## quartz-type boron orthophosphate
HSE06 results
calculated E$_g$^dir: 9.49 eV
calculated E$_{gap}$ with SO coupling: 9.35 eV

## KYNb6F18 [R3]
HSE06 results
calculated E$_g$^dir: 2.23 eV
calculated E$_{gap}$ with SO coupling: 2.22 eV